{"formula": "amorphous gallium-zinc oxide (2:1 Ga:Zn)", "case": "H atom (neighbours Zn at 1.63 Å (which has 3 O), Ga at 1.87 Å (4 O); nearest O at 2.45 and 2.45 Å) at interstitial H (charge -1; as H on metal; nearest metals Zn at 1.6 Å, Ga at 1.9 Å, Ga at 2.9 Å, Ga at 2.9 Å and Ga at 3.0 Å)", "xc": "HSE06 on r²SCAN geometries", "remark": "such values missed their lab check, which had only other elements; a learned potential made the glass; usually not the lowest form at this charge; the sign means little, as η is near 1", "²H NMR quadrupolar coupling parameter C_Q [MHz]": 0.043, "electric-field-gradient (EFG) asymmetry η": 0.91}